DFT results

compound  system  theory  remark  result
4H-SiC  defect pair of a scandium dopant on a silicon site and a silicon antisite on the carbon site, 4H polytype, charge 0, spin 1/2, on the quasi-cubic site of C and the quasi-cubic site of Si, about C3v symmetry, nucleus: C with 4 Si at 1.86 to 1.89 Å, 3.18 Å from the atom with the most spin, mean of 6 alike  r²SCAN on HSE06 geometries  in a test radical the isotropic part was over 25% off the all-electron value  isotropic ¹³C hyperfine coupling constant -1.48 MHz; ¹³C anisotropic hyperfine parameter b (A∥ = a + 2b) -0.20 MHz
diamond (C)  defect pair of substitutional boron and substitutional beryllium, charge 0, spin 1/2, about Cs symmetry, nucleus: C with 4 C at 1.53 to 1.56 Å, 2.43 Å from the atom with the most spin  PBEsol on HSE06 geometries  probably depends on the cell's size  isotropic ¹³C hyperfine coupling constant 7.72 MHz; ¹³C anisotropic hyperfine parameter b (A∥ = a + 2b) 3.54 MHz; local spin population from Voronoi analysis 0.025 electrons